Calculated properties

Calculations on a shorted capacitor of polar (Pca21) Hf0.5Zr0.5O2 (001) between N-ended TiN(111) electrodes (8 cation planes thick, ordered alloy, rock-salt TiN strained to fit the film, abrupt single-domain model, polarization counted from cubic fluorite, with 1/2 O removed for each outermost cation at its top interface, polarized away from the top interface) with r²SCAN+rVV10 (remark: not checked against measurements) yield a zero-field OOP polarization of the mid-film geometry (ref. cubic fluorite) of 72.6 μC cm⁻², a displacement field D in the middle of the film of 77.6 μC cm⁻², an out-of-plane strain at the film centre with respect to bulk constrained to the same in-plane lattice of -0.9 % and a mean out-of-plane polar cation–anion displacement δ_z in the bulk crystal of 0.29 angstrom.